Calculated properties

Calculations on O-deficient site (V_O) with 2 H added, close to the monoclinic HfO2(001)/a-SiO2 interface (distance to interface 1 = 2.5 Å, in m-HfO2) with HSE06 (remark: one site in one model; a metastable level; the passivant doesn't stay bonded at the defect; its depth differs with its charge; this method missed its lab check) yield a transition level above valence band of monoclinic HfO2 (+4/+3) of 2.67 eV and a transition level above valence band of monoclinic HfO2 (+3/+2) of 1.42 eV.